Zn3CdCl8 [R-3m]
functional: r2SCAN+D3(BJ)
calculated smallest valence-to-conduction band gap at the same k-point: 4.689 eV

Ga2AlSb3 (110) [C2221], 17.4 Å film
functional: HSE06@PBE
calculated smallest valence-to-conduction band gap at the same k-point: 0.942 eV

γ-InSe [R3m], 2D slab, 1 layer
functional: HSE06@PBE
calculated smallest valence-to-conduction band gap at the same k-point: 2.371 eV
experiment: bulk InSe (rhombohedral, R3m): smallest direct gap 1.35 eV

Cs2RbI3 [I4/mmm], (110) surface, 15.1 Å film
functional: DFT-PBEsol
calculated smallest valence-to-conduction band gap at the same k-point: 3.892 eV